First-principles data

We ran r2SCAN on Cd2CuP2O8 in P-1 and found that its largest single-site spin moment (m_max) is 0.703 μB.

When a sheet of VSn2Se6 in C2/m (2 layers) is calculated with HSE06+D3(BJ), the largest single-site spin moment (m_max) is 1.456 μB.

We ran WC on BaCoSeSO8 in Cm, monoclinic and found that its largest single-site spin moment (m_max) is 2.550 μB.

We ran BEEF-vdW on PuSF in P4/nmm, tetragonal and found that its largest single-site spin moment (m_max) is 5.093 μB.

We ran revM11 on the W_As defect in H6AsNO4 in I-42d, tetragonal (1 of 4 replaced) (remark: doubtful: the cell's symmetry or starting geometry may have kept it from a lower structure) and found that its largest single-site spin moment (m_max) is 0.179 μB.

When BaSr2CrF8 in P-1 is calculated with r²SCAN+rVV10, the largest single-site spin moment (m_max) is 3.266 μB.

When H2MnAsO5 in C2/c, monoclinic is calculated with vdW-DF2 (remark: not the ground state), the largest single-site spin moment (m_max) is 3.563 μB.

When Li2RuSnO6(100) surface in Pnn2, orthorhombic (4.9 Å thick film) is calculated with vdW-DF, the largest single-site spin moment (m_max) is 0.000 μB.